S grain-boundary diffusion in fcc Rh along the Σ5 (210)[001] symmetric tilt boundary by DFT (PBEsol) (remark: the same calculation in r2SCAN missed its lab check) → activation energy including any defect formation (along [001]) 1.17 eV, activation energy including any defect formation (along [1-20]) 1.59 eV, activation energy in the easiest direction minus the bulk's -1.33 eV, activation energy in the easiest direction minus the bulk's, plus the segregation energy -3.14 eV
Mn diffusion along the Σ7 (111) twist grain boundary in fcc Cu by DFT (r2SCAN) (remark: this method missed its lab check) → activation energy including any defect formation (along [3-2-1]) 1.48 eV, activation energy including any defect formation (along [14-5]) 1.48 eV, activation energy in the easiest direction minus the bulk's -0.41 eV, activation energy in the easiest direction minus the bulk's, plus the segregation energy -0.48 eV